Crystal  Space group  Theory  Bulk modulus B [GPa]
Cd3Be2S4Te  R3m, No. 160  PET-OMat-S+D3(BJ) (machine-learned potential)  62